ordered CuGa<sub>0.5</sub>In<sub>1.5</sub> in No. 115 | vdW-DF2 (remark: doubtful: it includes the strain energy of another functional's geometry) | formation energy 0.22 eV per atom
SrPdAs in P63/mmc | optB88-vdW | formation energy -1.00 eV per atom
V8Rh in I4/mmm | r²SCAN | lattice constant a 8.918 Å | lattice constant c 2.988 Å | density 7.134 g/cm³ | mean distance to the nearest neighbour 2.557 Å | shortest distance from Rh to its first shell of neighbours 2.605 Å | longest distance from Rh to its first shell of neighbours 2.605 Å
TiRhPtAu in No. 47 | MS-B86bl (remark: doubtful: the average over energy may be far from the value at the Fermi level itself, and can even change the other way) | density of states within about 0.2 eV of the Fermi level 0.282 states/eV per atom